First-principles data

Task: estimate the DFT-HSE06 result for an indium substitutional on tin next to an indium substitutional on tin in rutile SnO2 (space group P4_2/mnm, no. 136) (most stable configuration of each charge state) (remark: the pair may not be bound; not checked against measurements).
Answer: lowest principal value of the defect elastic dipole, q = -2, Fermi energy at the valence-band maximum (expansion positive) 12.4 eV, intermediate principal value of the force dipole tensor (elastic dipole, positive for dilation of the crystal) in the -2 charge state, EF at the valence band top 13.0 eV and largest principal value of the elastic dipole tensor in charge state -2 with the Fermi level at the VBM (positive for lattice expansion) 15.3 eV

Q: What does BEEF-vdW on rev-vdW-DF2 geometries give for an ordered monolayer of the thiol C11H25NS (R-SH → RS* + H*, R = 11-aminoundecyl, H* on a surface anion) on bare anatase TiO2(101) (remark: this kind of calculation missed its lab check; at one density or more, protons moved, so the layer isn't quite the equation's product)?
A: The optimal packing density among 2.58, 3.45 and 5.17 (lowest energy per molecule) is 2.58 molecules/nm².

Q: What does LAK on r2SCAN geometries give for a Zn atom (bonded to 4 O; 3.91 Å from the defect) at interstitial H (charge +1; as a hydroxyl; nearest metals Zn at 2.3 Å, Zn at 2.4 Å, Zn at 2.4 Å, Ga at 2.6 Å and Zn at 3.1 Å) in amorphous Ga-Zn oxide (Ga:Zn = 1:5) (remark: such values missed their lab check; a learned potential made the glass; includes a lasting rearrangement of the glass)?
A: The QCC C_Q for Zn-67 is -36.4 MHz.

Q: What does ωB97M-V//ωB97X-D3(BJ) give for the vapor-phase oxidative addition (OA) step PtCl2(CO) + HBr → PtHBrCl2(CO) (remark: this method missed its lab check on activation energies)?
A: The Δ‡H at 298 K (singlet PES, referenced to separated reactants) is -7.3 kJ mol⁻¹.

Q: What does DFT-HSE06 give for near-interface V_N, SiO2 on the polar faces of GaN (0.7 Å into the GaN from interface 2 (N-face (000-1) GaN against SiO2), site bonded to 3 Ga + 1 Si) (remark: one site in one model; a metastable level; the defect moves or rebonds away from this site; this method missed its lab check; includes rebonding)?
A: The ET,vert(+2→+1) − EV(GaN) is 2.74 eV, the energy gained by relaxing the defect in charge state +1 from the geometry of charge state +2 is 2.44 eV and the configuration coordinate displacement ΔQ for the +2/+1 transition is 8.7 amu^½ Å.

Q: What does harmonic transition-state theory on RPBE//rev-vdW-DF2 give for the surface reaction CH3CH(CH3)OH_ads → CH3CH(CH3)O_ads + H_ads on Mo(110) with 8.0 × 10¹⁴ cm⁻² of preadsorbed Cl (surface cell area 1.12 nm²) (remark: any barrier to entering the layer is left out; may be too fast, as any rise to the separated fragments isn't counted)?
A: The log10 γ (reaction probability per gas-phase collision with the surface, no blocking by the layer, 300 °C) is -18.5.

Q: What does DFT-r2SCAN give for a Zn atom (bonded to 4 O; 3.39 Å from the defect) at an O vacancy (charge 0; the missing O was bonded to 1 In and 3 Zn; nearest metals In at 2.1 Å, Zn at 2.2 Å, Zn at 2.5 Å, Zn at 2.7 Å and Zn at 3.1 Å) in a-InZnO (In:Zn = 1:5) (remark: not checked against measurements; a learned potential made the glass; it may ionize in a larger cell; with the core hole its sign may differ)?
A: The initial-state Zn 1s binding energy relative to the average for zinc in the defect-free film is 0.10 eV and the defect-induced initial-state shift in the Zn 1s binding energy of the same atom is -0.03 eV.

Task: estimate the DFT-r2SCAN result for an O atom (bonded to 1 In, 1 Ga and 2 Zn; to 1 In and 2 Zn without the defect; 3.12 Å from the defect) at interstitial H (charge +1; as a hydroxyl; nearest metals Zn at 2.5 Å, Zn at 2.6 Å, In at 2.8 Å, In at 2.8 Å and In at 3.2 Å) in a-In–Ga–Zn–O with cation ratio In:Ga:Zn = 2:1:2 (remark: not checked against measurements; a learned potential made the glass; includes a lasting rearrangement of the glass; without the cell's charged background, about 0.2 eV higher per unit of positive charge; with the core hole its sign may differ).
Answer: initial-state O 1s binding energy relative to the average for oxygen in the defect-free film 0.15 eV and defect-induced initial-state shift in the O 1s binding energy of the same atom 0.63 eV